Computed values

We ran r²SCAN on NaAgF2 (10-14) (space group R-3m, rhombohedral) and found that its surface energy γ is 0.35 J/m^2.
When Zn2ScAlS5 (space group P3m1, trigonal) is calculated with optB86b-vdW, the volume per atom is 20.0 Å^3/atom.
When CuAuCrO5 (space group P-1) is calculated with r2SCAN+U (remark: the magnetic order is undecided), the net spin moment is 0.00 Bohr magnetons per atom.
We ran r²SCAN on RbTlFeCrVO5(PO4) (space group C2/m, monoclinic) and found that its max. atomic moment is 3.85 Bohr magnetons, its net magnetization is 0.00 T and its energy by which FM order is favored over the best competing order is -53 meV per magnetic atom.
When Co3Ag3Sb4 (space group C2/m) is calculated with r2SCAN+rVV10, the density ρ is 9.22 g/cm³, the E_hull (compound itself excluded from the hull) is 111 meV atom⁻¹, the E_coh per atom is 3.54 eV/atom and the DOS at E_F is 0.45 per eV per atom.
When Li5N (space group C2/c, monoclinic) is calculated with r²SCAN, the density ρ is 0.83 g/cm³, the E_hull (compound itself excluded from the hull) is 38 meV atom⁻¹, the E_coh per atom is 2.37 eV/atom and the DOS at E_F is 0.28 per eV per atom.
When CoBi3 (031) (space group P2_1/c, monoclinic) is calculated with r2SCAN+rVV10, the surface energy γ is 0.34 J/m^2.
We ran r2SCAN+rVV10 on MnPo2 (space group P-3m1, trigonal) and found that its max. atomic moment is 3.86 Bohr magnetons, its net magnetization is 0.43 T, its abs(P(E_F)) is 57 % and its energy by which FM order is favored over the best competing order is 98 meV per magnetic atom.